Calculated properties

PBE0-D3(BJ)/SMD//B3LYP-D4 gives the cleavage of the Ge–O bond by aqueous HF₂⁻ in the GeCl(OH)₂-OGeH₃ cluster model of GeO₂ (with 3 extra explicit water molecules and 1 M etchant, via an associative route) (remark: this method missed its lab check) a Gibbs free energy barrier at 25 °C (largest rise from the reactants or any preceding minimum) of 31.4 kJ/mol and a log10 of the Eyring rate constant per bond (s⁻¹) at 25 °C and 1 M etchant of 7.3.
PBE0-D3(BJ)/SMD//B3LYP-D4 predicts that the aqueous cleavage of the Si-N bond of Si(OH)3-NH2 (a cluster model of silicon nitride) by water (4 further explicit waters, in pure water, associative path) (remark: this method missed its lab check; ωB97M-V's Si-N barriers are far below those from measured etch rates) has a Gibbs free energy barrier at 25 °C (largest rise from the reactants or any preceding minimum) of 47.7 kJ/mol and a log10 of the pseudo-first-order Eyring rate constant per bond in s⁻¹ at 25 °C in pure water of 4.4.
LC-ωPBE-D3(BJ)/SMD//B3LYP-D4 predicts that Sn–O bond cleavage in Sn(OH)₃-OSn(OH)₂CH₃ (tin-oxo photoresist cluster model) by H₃PO₄ in aqueous solution (3 additional explicit waters, etchant concentration 1 mol/L, via initial coordination of the entering group to the metal) (remark: this method missed its lab check; rough, as its top isn't a saddle; the metal has fewer neighbors than in many solids, so may react far more easily than its film; the metal may hold too few waters; ωB97M-V's barriers on metals are below measured ones; forms with a further bridge, which can be much lower, were left out) has a Gibbs free energy barrier at 25 °C (largest rise from the reactants or any preceding minimum) of 50.7 kJ/mol and a log10 of the Eyring rate constant per bond (s⁻¹) at 25 °C and 1 M etchant of 3.9.
ωB97M-V/C-PCM//B3LYP-D4 predicts that the aqueous cleavage of the Si-Si bond of Si(BH3⁻)(SiH3)(OH)-SiH3 (a cluster model of silicon with boron) by HF (direct reaction in 1 M etchant without forming an adduct, 3 extra explicit solvent waters) (remark: this method missed its lab check) has a Gibbs free energy barrier at 25 °C (largest rise from the reactants or any preceding minimum) of 103.6 kJ/mol and a log10 of the Eyring rate constant per bond (s⁻¹) at 25 °C and 1 M etchant of -5.4.
ωB97M-V/SMD//B3LYP-D4 gives the aqueous oxidation of the Si-Si bond of Si(GeH3)2(OH)-SiH3 (a cluster model of SiGe) by H2O2 (3 further explicit waters, etchant at 1 mol/L, an alternative to the lowest path found, multistep oxidation) (remark: this method missed its lab check) a Gibbs free energy barrier at 25 °C (largest rise from the reactants or any preceding minimum) of 118.4 kJ/mol.
LC-ωPBE-D3(BJ)/SMD//B3LYP-D4 predicts that the In–P bond-breaking reaction of the InP model cluster In(OH)₂(H₂O)-PH₂ with AcOH in water (3 additional explicit waters, etchant concentration 1 mol/L, via initial coordination of the entering group to the metal) (remark: this method missed its lab check; the metal has fewer neighbors than in many solids, so may react far more easily than its film; the metal may hold too few waters; ωB97M-V's barriers on metals are below measured ones) has a Gibbs free energy barrier at 25 °C (largest rise from the reactants or any preceding minimum) of 84.9 kJ/mol and a log10 of the Eyring rate constant per bond (s⁻¹) at 25 °C and 1 M etchant of -2.1.
ωB97M-V/C-PCM//B3LYP-D4 gives wet-chemical scission of the organosilicate low-k model compound SiF₃–CH₃ at its Si–C bond by F⁻ plus NH₄⁺ in aqueous medium (associative route in 1 M pre-associated etchant with 3 extra explicit solvent waters) (remark: this method missed its lab check) a Gibbs free energy barrier at 25 °C (largest rise from the reactants or any preceding minimum) of 127.4 kJ/mol and a per-bond log10 TST rate (rate in s⁻¹) for 1 M preassociated etchant at T = 25 °C of -9.5.
ωB97M-V/C-PCM//B3LYP-D4 gives the aqueous cleavage of the Si-F bond of Si(SiH3)3-F (a cluster model of silicon after a halogen's etch) by HO2⁻ (keeping its O-O bond) (3 additional explicit waters, etchant concentration 1 mol/L, associative mechanism, alternative to the lowest-energy path located) (remark: this method missed its lab check; rough, as a constrained structure stands in for a saddle) a Gibbs free energy barrier at 25 °C (largest rise from the reactants or any preceding minimum) of 51.8 kJ/mol.